First-principles data

We ran r²SCAN+rVV10//rev-vdW-DF2 on the reaction Ru(CH2CHCHCH2)(PhEt)* + O* → Ru(cyclo[C(CHCH3)CHCHCHCHCH])(CH2CHCHCH2)* + OH* on Ru(0001) precovered with 7.5 O per nm² (1.59 nm² cell, PhEt: ethylbenzene) (remark: the same calculation in rev-vdW-DF2 missed its lab check on clean surfaces' barriers; the barrier may be far too high, as the path may not begin at the reactant's lowest pose; the barrier may be too low, as DFT didn't follow the whole path; the clean surface's cell may differ in width) and found that its E$_{TS}$(covered) − E$_{TS}$(clean), both relative to the gas phase is 1.38 eV.